## AlN(10-10), with one F on each top Al and one H on each top N, after replacing 1.1 N per nm² by 3 F each, reaction N(surface) + 3/2 F2(g) → 3 F(surface) + 1/2 N2(g), 0.93 nm² cell
RPBE//r²SCAN+rVV10 results
remark: not checked against measurements; a rebuilt layer, which a real surface needn't reach
integral reaction energy at this coverage, averaged from zero coverage: -9.26 eV